Formula & Case & Theory & net spin moment [μB per atom] \\
\hline
L21 Co2FeAl & (110) surface plane, t_film = 8.0 Å & DFT-PBEsol & 1.19 \\